According to HISS, the neutral Fe vacancy (V_Fe) in ordered FeGa0.5Al0.5 (Fm-3m, no. 225) (calculated in a cell of 32 atoms) (remark: doubtful: the run may have ended in a false, metastable or unconverged electronic or spin state) has a density of states within about 0.4 eV of the Fermi level of 0.243 states/eV per atom, a spin polarisation near the Fermi level of -17.56 %, a net spin moment of the cell of 34.51 μB and a largest spin moment on one atom of 2.627 μB.
According to DFT-r2SCAN, barium pyrovanadate (C2/m, no. 12) (remark: doubtful) has a mean electron effective mass of 2.61 electron masses.
At the HISS level, the (10-10) surface of In3NiRh2Y3 (P-62m, no. 189) (19.3 Å thick film) (remark: doubtful: it includes the strain energy of another functional's geometry) shows a surface energy of 1.4 J/m².
According to v2-sregTM, the (10-10) surface of Cu2PdY3Mg3 (P-62m, no. 189) (12.8 Å thick film) has a density of states within about 0.2 eV of the Fermi level of 0.962 states/eV per atom.
At the DFT-PBEsol level, FeMgRb2H6 (P-3m1, no. 164) shows a bulk modulus of 22 GPa.
According to DFT-PBEsol, a neutral P vacancy in Ga3N2P (I-4m2) (30-atom cell) has a density of states within about 0.4 eV of the Fermi level of 0.160 states/eV per atom.
According to DFT-HSE06, a Ni-for-Mo substitution (Ni_Mo) in molybdenum diphosphide (Cmc2_1, no. 36) (substituted fraction x = 1/12) has a density of states within about 0.4 eV of the Fermi level of 0.157 states/eV per atom.
At the MVS level, V5MoRu2C2N2 (C2) shows a density of states within about 0.4 eV of the Fermi level of 0.654 states/eV per atom.
At the vdW-DF-C09 level, the (100) surface of CuPt2Co (I4/mmm, no. 139) (7.6 Å thick film) shows a computed band gap of 0.0 eV.
At the Hartree-Fock level, the neutral N vacancy (V_N) in HgCdC4N4S4 (P1, no. 1) (calculated in a cell of 28 atoms) shows a computed gap between filled and empty levels of 7.995 eV.
According to DFT-r2SCAN, Au2Sc2Mg (P4/mbm, no. 127) has a density of states within about 0.2 eV of the Fermi level of 0.757 states/eV per atom.
At the r²SCAN+D3(BJ)-ATM level, the neutral N vacancy (V_N) (site 1 of 5) in ordered In0.8Al0.2N (Cm, no. 8) (pure-element reservoirs, 30-atom supercell) shows a formation energy of 2.5 eV.
At the DFT-r2SCAN level, the (110) surface of Mg3Sc4Al (P4/mmm) (9.9 Å film) shows a work function of 3.9 eV.
At the DFT-HSE06 level, a neutral Ag vacancy (site 2 of 3) in Ag5F6 (C2/m) (33-atom cell, Ag-rich) (remark: doubtful: it includes the strain energy of another functional's geometry) shows a formation energy of 0.8 eV.
According to DFT-HSE06, Ge2Mg2Se3Te (Cm, no. 8) has an onset of strong absorption (10 per μm) of 2.078 eV, a reflectance at 589 nm of 44.96 %, a refractive index at 589 nm of 5.006, an extinction coefficient at 589 nm of 0.555, a refractive index at 193 nm of 1.727 and an extinction coefficient at 193 nm of 2.058.
At the DFT-r2SCAN level, the neutral O vacancy (V_O) (site 1 of 3) in MnSr2Si2O7 melilite (pure-element reservoirs, 48-atom supercell) shows a formation energy of 5.7 eV.